Computed values

According to r²SCAN+rVV10, In<sub>2</sub>TeSe<sub>4</sub> (I4/m) has a magnetic moment of 0.00 μB per atom.